Calculated properties

* bare Ru(0001), one impact of a neutral 25 eV Kr atom, incident along the normal, on a line that passes 0.77 Å from Ru at the top and 1.30 Å from Ru 2.0 Å below the top, slab at 0 K, depths below the host's highest atom, negative above it: r²SCAN molecular dynamics (remark: one trajectory, not a mean) projectile KE after 1.3 fs 25.04 eV, projectile KE after 9.8 fs 25.03 eV, projectile KE after 18.4 fs 24.92 eV, projectile KE after 27 fs 24.04 eV, projectile KE after 36.1 fs 16.71 eV, projectile KE after 40.6 fs 9.14 eV